Simulation summary

When 4H-SiC (P63mc) doped with lead to 3.0×10²¹ cm⁻³ (6.25% of the carbon sites) (neutral dopants periodically arranged on hexagonal sites (4 Si neighbors, symmetry 3m), undoped lattice constants from r2SCAN, SOC omitted) is calculated with LAK on r2SCAN geometries (remark: not checked against measurements; the structure may be peculiar to so small a cell; another form is close in energy, and other methods may prefer it; the doped cell is a semimetal), the calculated average second-lowest impurity-band energy in the gap above the valence-band edge is 1.36 eV, the calculated bottom of the second-lowest impurity band in the gap above the valence band edge is 0.99 eV, the calculated second-lowest in-gap impurity-band top, E − E_VBM is 1.73 eV, the filled fraction of the second-lowest in-gap dopant band is 100 %, the fraction of the second-lowest impurity band in the gap localized on Pb is 32 % and the Pb neighbor projection of the second-lowest in-gap impurity band is 22 %. When Zn2SnO4 (P4122) with Hf on 12.5% of the Zn sites (3.1×10²¹ cm⁻³) (periodic array of neutral dopants, site beside 6 O, at the undoped r2SCAN lattice, site symmetry 1, no spin-orbit coupling) is calculated with HSE06 on r2SCAN geometries (remark: not checked against measurements; another form is close in energy, and other methods may prefer it), the calculated average second-lowest impurity-band energy in the gap above the valence-band edge is 2.96 eV, the calculated bottom of the second-lowest impurity band in the gap above the valence band edge is 2.06 eV, the calculated second-lowest in-gap impurity-band top, E − E_VBM is 3.23 eV, the filled fraction of the second-lowest in-gap dopant band is 100 %, the fraction of the second-lowest impurity band in the gap localized on Hf is 2 % and the Hf neighbor projection of the second-lowest in-gap impurity band is 37 %.